DFT results

We ran r2SCAN meta-GGA on ZnTi6Te2 in P-62m and found that its E_f is -0.42 eV per atom. We ran r2SCAN meta-GGA on recoil-free γ-ray resonance absorption by tin-119 in SnNi in P6_3/mmc and found that its δ(Sn) relative to CaSnO3 or SnO2 is 1.85 mm/s, its QS(Sn) is -0.75 mm/s, its tin electric field gradient (Vzz) is 9.07 ×10²¹ V/m² and its ηQ(Sn) is 0.00. We ran r2SCAN meta-GGA on ScY4Se5 in I4/m and found that its unscreened Drude plasma energy is 5.67 eV, its smallest eigenvalue of the unscreened plasma frequency tensor is 5.58 eV, its position of the lowest plasmon resonance is 2.72 eV, its energy width of the transparent range above the plasmon is 0.00 eV, its −Re(ε)/Im(ε) at a wavelength of 633 nm is 2.0 and its fraction of incident sunlight absorbed by an opaque specimen is 31 %. We ran r2SCAN meta-GGA on Ni3La2P in Fmmm and found that its CIELAB lightness L* is 80, its a* coordinate in CIELAB color space is 1, its CIELAB b* is 3 and its chroma C* is 4. We ran r²SCAN+rVV10 on C22H18O8Zn in C2 and found that its E_f is -0.40 eV per atom. When GaCuPt6 in Fm-3m is calculated with r2SCAN meta-GGA, the shear modulus G is 69.0 GPa, the modulus of elasticity is 189 GPa, the Poisson's ratio (μ) is 0.37, the volumetric mass density is 18.4 g cm⁻³, the incompressibility K is 242 GPa and the universal anisotropy factor AU is 0.45. When BaHf(AsO4)2 in P-3 is calculated with r2SCAN meta-GGA, the electron effective mass for density of states calculations is 0.49 m_e, the effective density of states in the conduction band at 300 K is 8.7e+18 cm⁻³, the spacing of the two lowest CBs is 0.89 eV, the hole effective mass mp* is 4.7 m_e, the hole DOS mass mdh is 6.9 m_e and the VB effective density of states at 300 K is 4.5e+20 cm⁻³. We ran r²SCAN+rVV10 on Pd3Sr2Sb2 in P2_1/c and found that its E_f is -0.81 eV per atom. We ran r2SCAN meta-GGA on Pt4Ba2Ge3Sb in P-4m2 and found that its barium electric field gradient (Vzz) is 1.48 ×10²¹ V/m², its ηQ(Ba) is 0.74, its unsigned quadrupole coupling constant (QCC) of Ba is 8.43 MHz, its highest zero-field quadrupole resonance frequency of the Ba nuclei is 4.58 MHz, its antimony electric field gradient (Vzz) is -18.3 ×10²¹ V/m² and its ηQ(Sb) is 0.00. When Ti3N2 in R-3c is calculated with r2SCAN meta-GGA, the unscreened Drude plasma energy is 2.93 eV, the smallest eigenvalue of the unscreened plasma frequency tensor is 2.67 eV, the position of the lowest plasmon resonance is 13.44 eV, the fraction of incident sunlight absorbed by an opaque specimen is 46 %, the VLT (10 nm film) is 26 % and the spectral width of the indefinite-permittivity range is 0.00 eV. We ran r²SCAN+rVV10 on ScK2SbTe4 in P2/m and found that its electron effective mass for density of states calculations is 0.52 m_e, its effective density of states in the conduction band at 300 K is 9.4e+18 cm⁻³, its spacing of the two lowest CBs is 0.09 eV, its hole effective mass mp* is 0.88 m_e, its hole DOS mass mdh is 1.9 m_e and its VB effective density of states at 300 K is 6.7e+19 cm⁻³. We ran r²SCAN+rVV10 on C12H12BBrCdN8 in P4/n and found that its Pugh ratio (K/G) is 2.21, its P-wave velocity VP is 4.29 km/s, its shear-wave speed cs is 2.28 km/s, its average sound speed v_avg is 2.55 km/s, its ΘD is 346 K and its minimum lattice thermal conductivity is 1.0 W/(m K). We ran r2SCAN meta-GGA on Fr3PoF8 in I-42m and found that its density of states at the Fermi level is 0.038 per eV per atom. When In8Ni2BaO15 in Cmc2_1 is calculated with r²SCAN+U, the E_above_hull is 21 meV atom⁻¹ and the volumetric mass density is 6.93 g cm⁻³. When Hf3SiC in Cmcm is calculated with r2SCAN meta-GGA, the elastic stiffness C11 is 263 GPa, the elastic stiffness C12 is 135 GPa, the elastic stiffness C13 is 116 GPa, the elastic stiffness C22 is 243 GPa, the elastic stiffness C23 is 99.9 GPa and the elastic stiffness C33 is 347 GPa. When Ag8SF6 in R-3 is calculated with r2SCAN meta-GGA, the electron effective mass for density of states calculations is 0.38 m_e, the effective density of states in the conduction band at 300 K is 5.8e+18 cm⁻³, the spacing of the two lowest CBs is 2.56 eV, the hole effective mass mp* is 1.6 m_e, the hole DOS mass mdh is 3.3 m_e and the VB effective density of states at 300 K is 1.5e+20 cm⁻³.